At the GGA-PBE level, vanadium(V) oxide (I4/mmm, No. 139) (on the lattice of Ta2O5) shows a magnetic moment per atom of 0.00 μB/atom. At the r²SCAN level, ordered Mn3Si0.5Sn0.5C (P4/mmm, No. 123) (+2.4% biaxial strain in the (001) plane) shows a magnetic moment per atom of 1.58 μB/atom. At the GGA-PBEsol level, ordered K0.5Na0.5Co2Se2 (C2/m, No. 12) (+1.5% biaxial strain in the (001) plane) shows a magnetic moment per atom of 0.42 μB/atom. According to GGA-PBEsol, NiCo2Mo2 (I4/mmm, No. 139) (+1.5% biaxial strain in the (110) plane) has a magnetic moment per atom of 0.55 μB/atom. According to r²SCAN, VNi3Ag2O8 (Cc, No. 9) has a magnetic moment per atom of 0.00 μB/atom. At the GGA-PBEsol level, ordered FeSe0.5Te0.5 (Pmmn, No. 59) (-2.4% uniaxial strain along [001], other dimensions held) shows a magnetic moment per atom of 0.71 μB/atom. At the PBE+U level, V3Na2RbO9 (P-1, No. 2) shows a magnetic moment per atom of 0.00 μB/atom. According to GGA-PBE, Hg5Rh2Fe2 (Fmmm, No. 69) has a magnetic moment per atom of 0.69 μB/atom. According to GGA-PBEsol, VGe3 (Pm-3n, No. 223) (-1.5% uniaxial strain along [111]) has a magnetic moment per atom of 0.38 μB/atom. At the PBE+U level, Mn4Ag3KF12 (Amm2, No. 38) shows a magnetic moment per atom of 0.00 μB/atom. At the rev-vdW-DF2 level, NiCrCl6 (R3, No. 146) (remark: not the ground state) shows a magnetic moment per atom of 0.24 μB/atom. At the DFT-LDA level, Fe3Co10Pd (P3m1) shows a magnetic moment per atom of 1.53 μB/atom. According to r²SCAN, Pt3Co3Fe2 (P-4m2, No. 115) (+2.4% uniaxial strain along [001]) has a magnetic moment per atom of 1.63 μB/atom. At the DFT-LDA level, CoFeB2 (Amm2, No. 38) (+2% uniaxial strain along [100]) shows a magnetic moment per atom of 0.14 μB/atom. At the PBE+U level, NiNaRb2F6 (Fm-3m, No. 225) shows a magnetic moment per atom of 0.30 μB/atom. According to GGA-PBE, T′-La438 (+2% biaxial strain in the (100) plane, other dimensions held) (remark: doubtful) has a magnetic moment per atom of 0.13 μB/atom. At the DFT-LDA level, La2RuInO6 (Fm-3m) shows a magnetic moment per atom of 0.06 μB/atom. According to GGA-PBE, Li2MnGe2 (Imma) has a magnetic moment per atom of 0.00 μB/atom. At the r²SCAN level, Bi2Co3S2 (C2/m, No. 12) shows a magnetic moment per atom of 0.20 μB/atom. According to GGA-PBE, NiPdPt2Co2 (C2/m, No. 12) (-0.5% biaxial strain in the (001) plane) has a magnetic moment per atom of 0.93 μB/atom. According to PBE+D3(BJ), TiWS2Te2 (P-6m2, No. 187) has a magnetic moment per atom of 0.04 μB/atom. According to AM05+U, Sc2BiTiO6 (R32, No. 155) has a magnetic moment per atom of 0.08 μB/atom. According to GGA-PBE, Cr2OSBr2 (Pmm2) has a magnetic moment per atom of 1.00 μB/atom. At the rSCAN level, L12 GaFe3 (spins ferromagnetic) shows a magnetic moment per atom of 1.80 μB/atom.